{"formula": "TiSi3O8", "sg": "P3m1", "xc": "DFT-LDA", "volume [Å³/atom]": 18.3}
{"formula": "Y2Al3BN6", "sg": "Cm, monoclinic", "xc": "PET-OMat-S+D3(BJ) (machine-learned potential)", "volume [Å³/atom]": 12.1}